Simulation summary

Formula  Theory  Remark  Result
TiAlN2(001) (P4/mmm) [rock salt (100)]/SrMg2N2(10-11) (P-3m1)  r²SCAN+rVV10  this method failed a lab check: work of separation  work of separation per unit area 1.58 J m-2
TiSb2(101) (I4/mcm)/Cu(111) (Fm-3m)  r²SCAN+rVV10  -  work of separation per unit area 2.13 J m-2; minimum distance across the interface d_min 2.45 Å; Φ(TiSb2) − Φ(Cu) -0.598 eV
ZrW2(110) (Fd-3m)/MgB7(011) (Imma)  r²SCAN+rVV10  this method failed a lab check: work of separation  work of separation per unit area 4.54 J m-2
Cs2TeCl6(110) (Fm-3m)/Y2O3(110) (Ia-3)  r²SCAN+rVV10  -  work of separation per unit area 0.293 J m-2; minimum distance across the interface d_min 2.79 Å; interface dipole barrier 0.101 eV
CdS(110) (F-43m)/BaS(100) (Fm-3m)  r²SCAN+rVV10  -  work of separation per unit area 0.485 J m-2; minimum distance across the interface d_min 2.61 Å; interface dipole barrier 2.02 eV
P-3m1 SnS2(0001) on C2221 Y3TaO7(110)  r²SCAN+rVV10  -  work of separation per unit area 0.499 J m-2; minimum distance across the interface d_min 2.91 Å; interface dipole barrier -0.0417 eV
Al(111) (Fm-3m)/BaMg2P2(10-11) (P-3m1), coincidence cell 2  r²SCAN+rVV10  this method failed a lab check: work of separation  work of separation per unit area 0.786 J m-2
NaAlF4(010) (Cmcm)/Ge(111) (Fd-3m)  r²SCAN+rVV10  -  work of separation per unit area 0.199 J m-2; minimum distance across the interface d_min 3.02 Å; interface dipole barrier -0.0719 eV